Task: estimate the r2SCAN+rVV10 result for a neutral Ca atom on Ga's site in clean GaN(0001)-2×2 with Ga adatoms (1.05 nm² cell) (remark: includes a rearrangement of the surface; the dopant has lost some of that site's bonds; the polar slab has an unscreened field).
Answer: Bader charge of the Ca atom (in an adatom's place) 1.26 e